When the band of the umbrella of CH3 bonded to Al (4 modes per cell) at the reacting site after the step O-SiMe3* + Al2Me6 → O-Al2Me5* + SiMe4 (earlier: SiMe3(NMe2) binds at O-H and loses NMe2 as HNMe2) on OH-terminated α-cristobalite SiO2(101) with 4.9 single Si-OH groups per nm² (computational cell 1.6 nm² in area) is calculated with r²SCAN+rVV10 (remark: such values missed their lab check in r2SCAN+rVV10; the product may have lower forms), the intensity-weighted average harmonic wavenumber is 1199 cm^-1 and the ν̃_harm with H replaced by ²H is 946 cm^-1.